{"compound": "Co₃NiSe₇S", "space_group": "Cm, no. 8", "method": "r²SCAN", "remark": "doubtful: it includes the strain energy of another functional's geometry", "E_mix (ref. Co₃NiSe₈ and Co₃NiS₈, both C2/m) [meV per atom]": 1.900}
{"compound": "Co₃NiSe₄S₄", "space_group": "C2/m, no. 12", "method": "r²SCAN", "remark": "doubtful: it includes the strain energy of another functional's geometry", "E_mix (ref. Co₃NiSe₈ and Co₃NiS₈, both C2/m) [meV per atom]": -0.196}